Calculated properties

| crystal | system | method | remark | coverage-induced change in adsorption energy from the clean surface (positive if weaker) [eV] |
|---|---|---|---|---|
| Ni(CO)4 on Si-terminated NiSi2(111) with 15.6 Ni atoms per nm² preadsorbed | slab cell with a surface area of 1.15 nm² | RPBE//rev-vdW-DF2 | the same calculation in rev-vdW-DF2 missed its lab check on clean surfaces; an adsorbed state may be short-lived; it may split as it lands; it binds differently on the clean surface | -0.12 |